Computed values

According to HSE06 ΔSCF on r2SCAN+rVV10 geometries, a surface Ge atom (bonded to 3 Ge, and to Zn of the adsorbate; 0.1 Å above the adsorbate-free surface's top heavy atom) beside the adsorbed product of the step Ge-H* + ZnEt2 → Ge-ZnEt* + C2H6 on Ge(100)-(2×1), with one H on each dimer atom (coverage 0.78 per nm²) (remark: its lab check passed, but had no case like this; a 3p hole stands in for the 3d one; the product may have lower forms) has a Ge 3d5/2 BE (vs. E_vac of the adsorbate-free surface, one-point calibration to experiment) of 33.52 eV and a Ge 3d5/2 binding energy shift relative to the substrate peak of -0.19 eV.